Compound; Space group; System; Functional; Total magnetic moment per cell [μ_B]; Largest single-site spin moment (m_max) [μ_B]
tetragonal Ge (germanium); P43212; substitutional Re impurity (site 1 of 2), substitution level 1/48; revTPSS; 0.999; 0.754